HSE06 predicts that Zr-site Ba in baddeleyite (ZrO2) (charge -1, spin 1/2, about C1 symmetry, nucleus: Zr with 7 O at 2.02 to 2.35 Å, 2.14 Å from the atom with the most spin) (remark: this charge is never the stable one; the isotropic part lacks core polarization) has a b(⁹¹Zr) (axial hf coupling, A∥ = a + 2b) of -2.22 MHz.

r²SCAN predicts that SnO2 (P4_2/mnm) (rutile structure, uniaxial tensile stress along [001]) (remark: not checked against measurements; in r2SCAN an instability sets in before the peak) has a critical engineering strain ε_c at peak tensile stress of 27.5 %.

r²SCAN predicts that a Ga atom (bonded to 4 O; 3.75 Å from the defect) at interstitial H (charge -1; as H on metal; nearest metals Zn at 1.6 Å, Zn at 2.2 Å, Zn at 2.4 Å, Zn at 2.8 Å and Ga at 2.8 Å) in amorphous GaZnO_x (Ga/Zn = 1/1) (remark: not checked against measurements; a learned potential made the glass; usually not the lowest form at this charge; includes a lasting rearrangement of the glass; without the cell's charged background, about 0.2 eV higher per unit of positive charge; with the core hole its sign may differ) has a Ga 1s binding energy shift without final-state effects, relative to the Ga average in the defect-free film of 0.56 eV and a defect-induced initial-state shift in the Ga 1s binding energy of the same atom of 0.23 eV.

r²SCAN gives a Ga atom (with a share of the trapped electrons; neighbours O at 1.92, 1.92 and 1.99 Å; nearest metal Zn at 2.44 Å; 1.73 Å from the defect) at an O vacancy holding one H (charge -1; as H on metal; the missing O was bonded to 2 In and 1 Ga; nearest metals Zn at 1.6 Å, Ga at 1.7 Å, In at 2.3 Å, In at 2.5 Å and In at 3.7 Å) in amorphous multicomponent oxide with In, Ga and Zn cations in a mole ratio of 1:2:1 (remark: such values missed their lab check; a learned potential made the glass; metals trap two of the electrons, and in HSE06 such forms are almost never as stable as charge +1) a ⁷¹Ga quadrupole coupling constant (C_Q) of -26.5 MHz and a quadrupole asymmetry parameter η of 0.72.

binary-encounter-Bethe (BEB) theory on Hartree-Fock orbitals with an ωB97M-V threshold gives gaseous HfCpMe3 (name: (cyclopentadienyl)trimethylhafnium) (remark: not checked against measurements) a total electron-impact ionization cross section at 10 eV of 0.461 Å², a total electron-impact ionization cross section at 12 eV of 1.94 Å² and a total electron-impact ionization cross section at 15 eV of 4.39 Å².

r2SCAN molecular dynamics gives one impact of a neutral 25 eV Cl atom on Si(100)-(2×1) surface with all dimers doubly occupied by F (one per dimer atom) (polar angle 0°, aim 0.1 Å from highest Si, trajectory clearing F at 1.5 Å above the top by 0.59 Å and Si at the top by 0.10 Å, T_slab = 0 K, depth origin at the host's highest atom, positive downward) (remark: one trajectory, not a mean) a nearest-neighbor distance of the projectile at t = 34.1 fs of 2.07 Å, a nearest-neighbor distance of the projectile at t = 44.4 fs of 1.93 Å, a nearest-neighbor distance of the projectile at t = 140.9 fs of 2.28 Å, a nearest-neighbor distance of the projectile at t = 251.8 fs of 1.91 Å, a nearest-neighbor distance of the projectile at t = 338 fs of 1.96 Å and a nearest-neighbor distance of the projectile at t = 456.8 fs of 2.33 Å.

DD-r2SCAN predicts that a vacancy on the O sublattice in rutile (TiO2) (total magnetic moment 1 μB for q = +1 and 2 μB for q = 0) (remark: depends on the cell's size; the host also self-traps holes; such values missed their lab check) has an emission FWHM at 0 K for hole capture in charge state 0 of 0.52 eV.

LDA on r2SCAN+rVV10 geometries gives an orthorhombic (Pca2_1) Hf0.5Zr0.5O2(001) ferroelectric capacitor with W(110) electrodes at zero bias (8 cation planes, ordered alloy, bcc W strained to fit the film, single-domain abrupt model, P vs cubic fluorite, top-interface electrode layer of Mo instead of W, P↓ away from the top) (remark: the same calculation in HSE06 missed its lab check) an n-type SBH (polarization away from the interface) of 1.31 eV, an electron injection barrier at the electrode to which the polarization points of 1.69 eV, a Φ_p (P pointing away from the interface) of 2.68 eV and a hole Schottky barrier height with polarization pointing toward the interface of 2.31 eV.

r2SCAN on r2SCAN+rVV10 geometries gives a slab model of the orthorhombic Pca21 ZrO2 (111) surface (free-standing, 6 cation layers) (polar axis c, 1 × (OH⁻ on +P face, H⁺ on −P face) per 46 Å² cell, 2 Gd on Zr sites and 1 O vacancy per cell, dopants in the outermost cation plane on the negative side) (remark: the same calculation in r2SCAN+rVV10 missed its lab check; includes a lasting rearrangement of the host; the doped film is only metastable with the dopants in the middle) a segregation energy relative to the film center (negative if favorable) of -0.636 eV per Gd.

r2SCAN+rVV10 predicts that the reaction Ni(NMe2)* + F* → Ni vacancy + NiF(NMe2)(g) at a top Ni atom (originally bonded to 5 F) on NiF2(110) surface (cell area 1.20 nm²) (remark: not checked against measurements) has an E_des(etch product) of 4.47 eV.

r2SCAN+rVV10 predicts that one adsorbed Ga atom on an Cu(111) substrate (remark: this method missed its lab check on barriers) has an E_d (hopping, easiest direction) of 0.054 eV.

PBEsol ΔSCF on r2SCAN+rVV10 geometries predicts that a Cl atom (bonded to Hf, and to Hf of the surface) of intact adsorbed HfCl4 on amorphous HfO2 with 6.7 F atoms/nm² (at a coverage of 0.84/nm²) (remark: not checked against measurements; one small patch, and a learned potential made the glass; the surface is metastable, as it has a lower form; a bond of the surface opens) has a Cl 2p3/2 BE shift (reference: Cl attached to Hf in HfCl4 vapor) of -1.97 eV.

PBEsol predicts that the band of the antisymmetric Al-F stretch of F bonded to two Al (one mode per cell) at the reacting site after the step MoF6 → MoF5* + F* on bare Al(111) (1.1 nm² cell) (remark: such values missed their lab check in r2SCAN+rVV10; the product may have lower forms) has a harmonic frequency ω of 363 cm⁻¹.

HSE06 gives Nb on As's site in monoclinic As2Se3 (P21/c) (on the 4e site with 3 Se neighbours at a mean 2.43 Å) (remark: less sure for a partly filled d or f shell; a charge may not be stable) a (0/1-) thermodynamic transition level above the valence band edge of 1.43 eV, a (0/1-) thermodynamic transition level below the conduction band edge of 0.61 eV, a (1-/2-) thermodynamic transition level above the valence band edge of 1.50 eV and a (1-/2-) thermodynamic transition level below the conduction band edge of 0.53 eV.

PBEsol at r2SCAN's lattice gives the C–P complex (C_Si–P_Si) in 4H-SiC (4H polytype, charge -1, C1 symmetry, local vibrational mode: the only one found about its light atoms, mainly a stretch of C-P) (remark: further local modes may be missing; may lie within the host's longitudinal optical band) a harmonic frequency ω of 992 cm⁻¹.

r²SCAN predicts that V_Cd at the Te core of the 30° Shockley partial dislocation in CdTe (F-43m) (b = 1/6⟨112⟩, ξ ∥ ⟨110⟩, slip plane (111), lowest-energy core configuration found, one defect every 18.5 Å along the line) (remark: this method missed its lab check in Si) has a defect–dislocation binding energy at E_F = E_V + 0.51 eV, positive for attraction of 0.92 eV and a defect–dislocation binding energy at E_F = E_V + 1.12 eV, positive for attraction of -0.30 eV.

rev-vdW-DF2 predicts that the band of the bend of OH bonded to Ga and In (one mode per cell) at the reacting site after the step O-H* + O-SiH2(NHtBu)* → (O)2SiH2* + tBuNH2 (earlier: SiH2(NHtBu)2 binds at O-H and loses NHtBu as tBuNH2) on amorphous InGaZnO4 with 6.9 OH per nm² (1.2 nm² cell) (remark: not checked against measurements; one small patch, and a learned potential made the glass; the product may have lower forms) has an infrared band strength per cell for out-of-plane polarisation of 0.0 km/mol.

HSE06 predicts that a gallium vacancy near the interface of HfO2 with the (110) surface of GaAs (3.3 Å deep in GaAs at the lower interface 2, GaAs(110)/HfO2, 4 As neighbours) (remark: one site in one model) has a net magnetic moment (spin only) in charge state -2 of 1 μB, a shortest As-As distance across the vacancy in charge state -2 of 3.44 Å and a Hirshfeld spin on the main spin-bearing atom, As, q = -2 of 0.36 μB.

B2GP-PLYP-D3(BJ)//ωB97X-D3(BJ) gives the gas-phase ion-pair formation e⁻ + Cu(acac)(PMe3) → Cu(acac)⁻ + PMe3⁺ + e⁻ (acac: acetylacetonato) (remark: not checked against measurements) an E_th (thermochemical, 0 K) of 9.36 eV.

r2SCAN+rVV10 predicts that a parallel bilayer of MgBr2 on SnSe2 with its upper layer shifted 5/6 of the cell's long diagonal from AbC CaB stacking (upper-case anion and lower-case cation sites, lettered from below, strained to a common lattice, AbC AbC located at 1/3) (remark: not checked against measurements) has a total energy relative to the AbC AbC-stacked bilayer of 37.77 meV per unit cell, a spacing of the atomic planes bounding the van der Waals gap of 3.652 Å and an electrostatic potential difference (vacuum above minus vacuum below) of 66.5 mV.

harmonic transition-state theory on optB88-vdW//rev-vdW-DF2 gives the reaction H2* → 2 H* on Ru(0001) precovered with 1.3 cymene per nm² (1.59 nm² cell, cymene: p-cymene) (remark: the same calculation in rev-vdW-DF2 missed its lab check on clean surfaces' barriers; any barrier to entering the layer is left out) a log₁₀ of the reaction probability per gas-surface collision at 300 °C, without blocking by the layer of 0.0.

r2SCAN+rVV10 predicts that a surface O atom (bonded to 4 Zn; level with the adsorbate-free surface's top heavy atom) beside reacted ClF3 (split into ClF2 (on O and Zn) and F (on Zn)) on bare wurtzite ZnO(10-10) (coverage 0.75 per nm²) (remark: other products may be lower) has a shortest O-Zn bond distance of 1.92 Å and a max. O-Zn bond distance of 2.24 Å.

DD-r2SCAN gives C on Al's site next to a vacancy of O in alpha-Al2O3 (R-3c) (net spin 1 μB at charge 0 and 2 μB at charge -1) (remark: it has rearranged away from the named sites; one charge is never the lowest (negative U); the same atoms are lower as another defect; one vibration describes it poorly; other motions may carry the capture; the carrier moves to other atoms on the way, and a lower barrier may exist; such barriers missed their lab check, and real ones can be far lower) a Marcus barrier for conduction-band electron capture by the 0 charge state of 0.24 eV.

PBEsol + Kubo-Greenwood gives randomly placed Ir atoms on Ta sites in Ta (Im-3m) (3.0 per 100 lattice sites, atoms at rest, averaged over directions) a residual (zero-temperature) resistivity of 6.5 μΩ cm and a residual resistivity per unit defect concentration of 2.2 μΩ cm per % of sites.